Computed values

We ran MS2 on AlI6InO18 in #143 (remark: doubtful: it includes the strain energy of another functional's geometry) and found that its formation energy from the elements is -0.87 eV/atom.